DFT results

Compound	System	Theory	Remark	Electron affinity [eV]
Mo2SeSTe2	two-dimensional crystal	PBE+SOC	doubtful	3.49